Simulation summary

Crystal, System, Theory, Remark, Polycrystalline bulk modulus in the Hill approximation [GPa], GH [GPa]
polar orthorhombic HfO2 (space group Pca2_1) with 12.5% of the cations replaced by Y and 6.25% of the anions replaced by F, "fully relaxed Hf28Y4O60F4 supercell, one special quasi-random structure", DFT-HSE06, not checked against measurements, 212, 108
monoclinic P21/c HfO2 doped with 9.38% Si on the cation sites, "fully relaxed Hf29Si3O64 supercell, one special quasi-random structure", r2SCAN+rVV10, not checked against measurements; the monoclinic phase is strongly distorted, 186, 85
polar orthorhombic (Pca21) ZrO2 with Al on 6.25% of the cation sites and compensating vacancies on 1.56% of the O sites, "stress-free, one quasi-random Zr30Al2O63 cell", DFT-PBEsol, not checked against measurements, 189, 78
polar orthorhombic (Pca21) HfO2 with Ba on 9.38% of the cation sites and compensating vacancies on 4.69% of the O sites, "fully relaxed Hf29Ba3O61 supercell, one special quasi-random structure", DFT (LDA), not checked against measurements; a more distorted form of the stress-free polar phase is lower, 186, 92